Computed values

monoclinic Br<sub>4</sub>Cl<sub>2</sub>ReTl<sub>2</sub> (space group #12); PBEsol (remark: not the ground state; doubtful); harmonic average of the effective mass of holes over crystal directions 1.749 m_0
BaRh2Zn2 (space group I4/mmm), (100) surface, 9.0 Å film; HISS; calculated E<sub>gap</sub> 0.0 eV